DFT results

HSE06 run on In1 Na1 Se2 [#5] finished: theoretical E_gap = 1.89 eV